DFT results

Within r2SCAN+rVV10, CdAlSbS [Pmn21, no. 31] is found to have a calculated smallest direct gap of 1.10 eV.